wurtzite Al0.67Sc0.33N alloyed with Y at 4.17% of the cation sites, zero stress, one Al30Sc16Y2N48 special quasirandom structure (SQS) / r²SCAN / √(C_33^D/ρ): 8.51 km/s
rutile-type TiO2 with 1 Si substituted for Ti per 8 formula units, C2 phase under (001) epitaxial strain of +2%, referred to ideal rutile axes a ≤ b / PBEsol on r2SCAN+rVV10 geometries (remark: not checked against measurements) / average oxygen Born charge along a: -2.70 e / average Born effective charge of O along the b axis: -2.70 e / Born effective charge along c averaged over all O ions: -3.49 e
coherently strained Fe film on fcc-Co(100), 1 atomic layer / r2SCAN+rVV10 / work function Φ: 4.99 eV / d_min(first layer–Co_sub): 2.53 Å / mean Bader charge per first-layer atom: 0.09 e / size of the outermost atomic layer's Hirshfeld spin moment, per atom: 2.93 μ_B / d-band center of the top layer relative to the Fermi level: -1.22 eV
m-HfO2, In on the Hf site, 1E20 defects/cm3, charge -1 each, free-carrier scattering off, lattice constants a < b < c / HSE06 (partly with r2SCAN force constants) + T-matrix and Boltzmann transport (remark: the same calculation in r2SCAN missed its lab check on dopants that give free carriers; the defect's scattering is probably a little low; the host's anharmonic force constants fit less well than usual) / κ_ph (∥ a, 300 K): 12.8 W/(m K) / lattice thermal conductivity along the b axis at 300 K: 13.6 W/(m K) / κ_ph (⊥ ab, T = 300 K): 10.9 W/(m K)
isolated neutral Te–Lu atom pair, energies in the center-of-mass system, classical scattering by the repulsive branch of the lowest state identified / scalar-relativistic PBE0 (remark: not checked against measurements) / σ_m at 100 eV: 5.69 Å² / σ_m at 300 eV: 3.62 Å² / σ_m at 1000 eV: 2.05 Å² / σ_m at 3000 eV: 1.15 Å²
hydroxyl-covered β-Ga2O3(010) surface bearing 5.8 terminal and 5.8 bridging OH groups nm⁻², reaction O-GaMe2* + N2O → O-GaMe(OMe)* + N2 (oxidant's insertion; following O-H* + GaMe3 → O-GaMe2* + CH4; the grafted Ga is bonded to one O and one OH of the surface), periodic surface cell, 1.37 nm² / RPBE//r2SCAN+rVV10 (remark: not checked against measurements) / activation energy with respect to the adsorbed reactant: 2.02 eV / TS energy vs. separated reactants: 2.34 eV / barrier for the back reaction of the adsorbed products: 4.58 eV / energetic span of the reaction path, desorption included (largest rise from any state to a later one): 2.34 eV
reaction AlH(hfac)* → Al(hfac)* + H* on Rh(111), hfac: hexafluoroacetylacetonate / rev-vdW-DF2 (remark: this method missed its lab check) / activation barrier relative to the adsorbed reactant: 0.09 eV
barium-doped ZrO2 in the polar Pca2_1 phase, Ba on 6.25% of cation sites with compensating V_O on 3.12% of O sites, (001) growth plane, -2% biaxial strain, disorder represented by a single quasi-random Zr30Ba2O62 supercell / r²SCAN (remark: not checked against measurements) / unit-cell parameter a: 5.224 Å / unit-cell edge b: 4.971 Å / cell parameter c: 5.226 Å
oxygen interstitial (O_i) in amorphous InGaZnO4, at a site where it rests at charge 0 as a peroxide ion, with O bonded to In at 2.22 Å, and O bonded to Ga at 1.92 Å, Ga at 2.08 Å, In at 2.39 Å / HISS (remark: a learned potential made the glass; not checked against measurements, and a related check on crystals missed; one site in one model; includes a lasting rearrangement of the glass) / transition level ε(0/−2) measured down from the CBM: 1.63 eV / transition level ε(0/−2) measured from the VBM: 1.92 eV
OH-covered Cu2O(100) (5.6 bridging OH per nm²), a model for native Cu oxide, reaction Hf(OiPr)4 → Hf(OiPr)3* + OiPr* (with further changes of bonds; Hf(OiPr)4 = tetraisopropoxohafnium), simulation cell cross-section 1.43 nm² / rev-vdW-DF2//r2SCAN+rVV10 (remark: r2SCAN+rVV10 missed its lab check on barriers; a lower path may exist; crowded by its periodic images) / apparent activation energy relative to the separated reactants: -0.54 eV
disordered RuO2 adlayer on Ru(0001) with surface OH coverage of 3.8 per nm² (model of native RuOx on Ru), reaction O-H* + Hf(NMe2)4 → O-Hf(NMe2)3* + HNMe2 (Hf(NMe2)4 = tetrakis(dimethylamido)hafnium) at a full inhibitor layer of (dimethylamino)trimethylsilane (bound by SiMe3(NMe2) + H* → SiC3H9* + C2H7N; 2.5 per nm²), simulation cell cross-section 1.57 nm² / r2SCAN+rVV10 (remark: not checked against measurements; a surface atom is drawn up, over an unknown barrier; one patch of a glass that a learned potential made; the separated products may be too high) / reaction energy including product desorption, relative to the separated reactants: -0.05 eV
amorphous indium gallium zinc oxide with an atomic ratio of In:Ga:Zn = 1:3:2, O atom (bonded to 3 Ga; 3.81 Å from the defect) at an O vacancy holding one H (charge -1; as H on metal; the missing O was bonded to 2 In, 1 Ga and 1 Zn; nearest metals In at 2.0 Å, In at 2.2 Å, Ga at 2.2 Å, Zn at 2.3 Å and Ga at 3.5 Å) / LAK on r2SCAN geometries (remark: such values missed their lab check; a learned potential made the glass; metals trap two of the electrons, and in HSE06 such forms are almost never as stable as charge +1) / oxygen-17 quadrupolar coupling C_Q: 5.12 MHz
Ir in Fm-3m, Pb substituting for Ir at the (111) coherent twin boundary / r²SCAN / net atomic charge of Pb from Bader analysis, site nearest the fault plane: 0.81 e / nearest-neighbour distance of Pb at the site closest to the fault plane: 2.784 Å / lead Bader net charge away from the fault (bulk-like site): 0.82 e / d_NN(Pb) far from the fault: 2.777 Å / relaxation volume at a bulk-like site far from the fault plane: 7.5 Å³
(0001) surface of β-Si3N4 with OH and NH coverages of 6.0 and 6.0 nm⁻², ordered monolayer of the aminosilane C16H21NSi (O-H* + R-SiMe2(NMe2) → O-SiMe2R* + HNMe2, R = biphenyl-4-yl), 2 molecules per square nanometre, with 1 in the computational cell / rev-vdW-DF2 (remark: this kind of calculation missed its lab check; such changes were mostly too negative) / work function shift relative to the uncoated surface, from the vacuum potential step in the absence of band bending: -1.20 eV
Cu adatom on W(110), unreacted with the surface / RPBE (remark: the same calculation in r2SCAN+rVV10 missed its lab check) / binding energy relative to the free atom (positive = bound): 3.07 eV
atomic hydrogen adsorbed as a layer on Ru(10-15), cell cross-section 1.35 nm^2 / rev-vdW-DF2 / work function at a coverage of 17.7 per nm²: 5.49 eV / adsorbate Bader charge, averaged over the adlayer, at 17.7 adsorbates/nm²: -0.21 e / work function at a coverage of 20.7 per nm²: 5.38 eV / adsorbate Bader charge, averaged over the adlayer, at 20.7 adsorbates/nm²: -0.18 e / work function at a coverage of 23.6 per nm²: 5.14 eV / adsorbate Bader charge, averaged over the adlayer, at 23.6 adsorbates/nm²: -0.15 e
the aqueous equilibrium [In(H2O)6]³⁺ + C2H3N4⁻ ⇌ [In(C2H4N4)(OH)(H2O)4]²⁺ + H2O, ligand, in any protonation state: 3-amino-1,2,4-triazole / ωB97M-V/SMD//B3LYP-D4 with 12 explicit outer waters plus a DLPNO-CCSD(T) correction found without them (remark: the same calculation in ωB97M-V/SMD missed its lab check; the method's mean absolute error on like measurements is 2.3 log units) / decadic logarithm of the complexation constant at 25 °C: 11.4
gaseous TaI4 / ωB97M-V//ωB97X-D3(BJ) / ground-state spin multiplicity: 2
single Ca atom on free-standing monolayer 1H-MoS2 with a V_MoS6 vacancy complex (one Mo and its six S neighbours missing) / r2SCAN+rVV10 (remark: this method missed its lab check; the empty opening is metastable) / E_ads at the most favorable site, referenced to the isolated atom, positive for binding: 5.59 eV / energy at the penetration transition state, referenced to the free atom: -4.78 eV / formation energy at the most stable site, referenced to bulk Ca: -3.36 eV / saddle-point energy for Ca permeation through the sheet, relative to bulk Ca: -2.54 eV / most favourable site energy, adatom on the perfect sheet taken as zero: -3.83 eV / energy relative to an adatom on the pristine sheet at the transition state for passing through: -3.02 eV
a-In-Ga-O (cation ratio In:Ga = 1:2), O atom (bonded to 2 In and 2 Ga; 3.71 Å from the defect) at an O vacancy holding one H (charge -1; as H on metal; the missing O was bonded to 4 In; nearest metals In at 2.0 Å, In at 2.1 Å, In at 2.2 Å, In at 2.8 Å and Ga at 3.3 Å) / r²SCAN (remark: not checked against measurements; a learned potential made the glass; metals trap two of the electrons, and in HSE06 such forms are almost never as stable as charge +1; without the cell's charged background, about 0.2 eV higher per unit of positive charge; with the core hole its sign may differ) / initial-state O 1s core-level shift (CLS) from the mean O binding energy in the defect-free film: 0.46 eV / initial-state oxygen 1s core-electron binding energy minus that of the same atom without the defect: -0.19 eV
HfAg in P4/nmm, r2SCAN-optimized geometry / PBEsol + Boltzmann transport with a constant mean free path (remark: the same calculation in r2SCAN missed its lab check) / apparent carrier concentration from the magnitude of the mean Hall coefficient at 295 K: 6.40 ×10²² cm⁻³ / Hall mobility per nm of mean free path at 295 K: 0.731 cm²/(V s)
cubic BAs in F-43m, Si on B's site, charge +1, atom: As with 3 B at 2.06 Å and 1 Si at 2.28 Å, 2.3 Å from the defect / r2SCAN ΔSCF (remark: such values missed their lab check) / E_B(As 3d) − E_B(As 3d, perfect crystal): 0.60 eV / initial-state As 3d binding-energy shift with respect to the pristine crystal: 0.63 eV / final-state term of the As 3d CLS (referenced to the defect-free bulk): -0.03 eV
gas-phase reaction Co(CO)2(NO)(NH3) → Co(CO)(NO)(NH3) + CO / a collision-limit estimate on ωB97M-V//PBE0-D3(BJ) (remark: not checked against measurements; the functionals disagree widely; spin-contaminated) / upper limit of log10 k∞ (k∞ in s⁻¹) at 200 °C: 7.3 / upper limit of log10 k∞ (k∞ in s⁻¹) at 300 °C: 9.1 / upper limit of log10 k∞ (k∞ in s⁻¹) at 400 °C: 10.4
amorphous indium gallium zinc oxide with an atomic ratio of In:Ga:Zn = 2:1:1, O atom (bonded to 2 In and 1 Zn; 3.30 Å from the defect) at interstitial H (charge -1; as H on metal; nearest metals In at 1.7 Å, Zn at 2.3 Å, Ga at 3.0 Å, In at 3.4 Å and In at 3.4 Å) / HSE06 on r2SCAN geometries (remark: such values missed their lab check; a learned potential made the glass; usually not the lowest form at this charge) / oxygen-17 quadrupolar coupling C_Q: 4.87 MHz